With DFT (PBEsol), we obtain for the (110) face of InGaSSe (space group Pmn2<sub>1</sub>) (11.8 Å slab) (remark: doubtful: the cells may differ in a second way, such as a distortion that only some of them made, so their differences needn't come from the stated change) a geometric slab thickness excluding atomic radii of 8.652 angstrom. With HSE06 hybrid DFT, we obtain for Br substituting for Se (next to 1 Mo and 2 Re) in a sheet of TaMoReSe<sub>6</sub> (1/18 substitution) an a-axis lattice constant of 3.336 angstrom, a length of lattice vector b of 17.16 angstrom, a thickness d from the bottommost to the topmost atom of 3.352 angstrom, an average bond length at the dopant site (3 nearest neighbors) of 2.582 angstrom and a relative change in area per atom of 0.911 %.